{"formula": "Sc₂Se₃", "sg": "#11", "xc": "DD-r²SCANH", "calculated bandgap [eV]": 2.05, "experiment": "Sc2Se3 (Fddd): band gap = 2.13 eV"}
{"formula": "ordered In₀.₇₅Ga₀.₂₅P₀.₇₅As₀.₂₅", "sg": "#6", "case": "at 4 GPa", "xc": "N12-SX", "calculated minimum direct band gap [eV]": 1.743}
{"formula": "CaPdAl₆", "sg": "#123", "case": "-0.8% biaxial strain in the (001) plane", "xc": "vdW-DF-cx", "cell volume per atom [Å³ per atom]": 19.1}
{"formula": "ordered AlSeBr₀.₂₅Cl₀.₂₅I₀.₅", "sg": "#1", "case": "on the lattice of Al4Te4BrClI2", "xc": "MACE-MPA-0+D3(BJ) (machine-learned potential)", "lowest zone-centre optic mode frequency (negative when imaginary) [cm⁻¹]": 24.50}
{"formula": "MgHg₂SSe₂", "sg": "#156", "xc": "PBEsol", "ΔHf [eV per atom]": -0.47}
{"formula": "MgRh₃In₂", "sg": "#164", "xc": "rMS-RPBEl", "remark": "doubtful: it includes the strain energy of another functional's geometry", "ΔHf [eV per atom]": -0.53}
{"formula": "Hf₂RhAg₃", "sg": "#99", "xc": "r²SCAN", "lowest zone-centre optic mode frequency (negative when imaginary) [cm⁻¹]": 75.70}
{"formula": "Sr₃InO", "sg": "#221", "xc": "PBEsol", "D(E) averaged from about 0.2 eV below to about 0.2 eV above EF [states/eV per atom]": 0.963, "intraband plasma frequency ωp (isotropic average) [eV]": 2.861, "direction-averaged resistivity scaling figure of merit (ρ0λ) [10⁻¹⁶ Ω m²]": 21.95}